HSE gives LN-type O<sub>3</sub>TiZn an electron complexity factor (HSE06) of 7.8, a m<sub>e</sub>* (HSE06, lightest direction) of 1.89 m_e, a HSE06 electron effective mass along the heaviest direction of 2.99 m_e, a minimum vertical separation between the two lowest conduction bands near the CBM (HSE06) of 0.00 eV, an assured HSE06 conduction-band complexity factor of 3.4 and an assured electron density-of-states effective mass (HSE06) of 6.95 m_e.

HSE gives thortveitite-type As<sub>2</sub>Ca<sub>2</sub>O<sub>7</sub> an electron complexity factor (HSE06) of 1, a m<sub>e</sub>* (HSE06, lightest direction) of 0.42 m_e, a HSE06 electron effective mass along the heaviest direction of 0.59 m_e, a minimum vertical separation between the two lowest conduction bands near the CBM (HSE06) of 2.74 eV, an assured HSE06 conduction-band complexity factor of 1 and an assured electron density-of-states effective mass (HSE06) of 0.51 m_e.